Simulation summary

compound & symmetry & theory & refractive index in the long-wavelength limit & ε$_{∞}$ & n at 589 nm & long-wavelength Δn & 589 nm birefringence & direct-transition absorption onset at α = 1 × 10⁴ cm⁻¹ [eV] \\
\hline
Ra$_{2}$Ca$_{2}$Bi$_{2}$S & No. 139 & r2SCAN+rVV10 shifted to the HSE06 gap & 3.07 & 9.43 & 3.76 & 0.139 & 0.032 & 1.04 \\
Sr$_{3}$In$_{2}$P$_{4}$ & No. 58 & r2SCAN+rVV10 shifted to the HSE06 gap & 2.90 & 8.43 & 3.23 & 0.121 & 0.263 & 1.45 \\